DFT results

ScCd$_{2}$Ge (space group P4/mmm, no. 123) was studied in MS0, where its heat of formation equals -0.36 eV/atom. ScLaP$_{2}$ (space group P4/mmm, no. 123) was studied in r2SCAN, where its heat of formation equals -1.57 eV/atom. Pt$_{3}$NiCo$_{5}$ (space group P31m, no. 157) was studied in HSE06, where its heat of formation equals -0.26 eV/atom. ordered Sn$_{0.5}$Ge$_{0.25}$Si$_{0.25}$ (space group P3m1, no. 156) was studied in LDA, where its heat of formation equals 0.13 eV/atom. Within r2SCAN, HfZrAg10 (space group I4/mmm) is found to have a heat of formation of 0.02 eV/atom. Rb2PoBr6 (space group I4/m) was studied in LDA, where its heat of formation equals -1.44 eV/atom. Within PBEsol, CdLiCsSe$_{2}$ (space group I-4m2, no. 119) is found to have a heat of formation of -1.06 eV/atom. Within r2SCAN+rVV10, Zn$_{5}$Au (space group P-62m, no. 189) is found to have a heat of formation of -0.12 eV/atom. AgHf (space group P2$_{1}$/m, no. 11) was studied in r2SCAN+SOC (remark: doubtful: it includes the strain energy of another functional's geometry), where its heat of formation equals 0.10 eV/atom. TaMo$_{3}$Se$_{6}$Te$_{2}$ (space group P2/m, no. 10) was studied in MS-B86bl (remark: doubtful: it includes the strain energy of another functional's geometry), where its heat of formation equals -0.34 eV/atom. VTiC (space group Cmmm, no. 65) was studied in AM05 (remark: doubtful: it includes the strain energy of another functional's geometry), where its heat of formation equals -0.59 eV/atom. Within PET-MAD-S 1.6 (machine-learned potential), HgPbNaKCl$_{6}$ (space group R3, no. 146) is found to have a heat of formation of -1.51 eV/atom.